Computed values

Bi2Sb2STe5, sheet / DFT-r2SCAN / ionization energy 5.26 eV
Al2In4P3Sb3 (space group R3, no. 146) / DFT-r2SCAN / theoretical VBM–CBM gap 0.00 eV
hcp Ag, substitutional zirconium impurity, 1 in 36 / MS0 (remark: doubtful: it includes the strain energy of another functional's geometry) / substitutional energy -0.05 eV
Fe5B2Si (space group Fmmm, no. 69), gallium dopant on a silicon site, 1 in 4 / DFT-HSE06 / density of states N(E) averaged over approximately EF ± 0.4 eV 0.277 states/eV per atom / degree of spin polarisation around EF -35.15 % / net spin magnetization integrated over the cell 49.2 μB / highest spin magnetic moment among all atomic sites 2.806 μB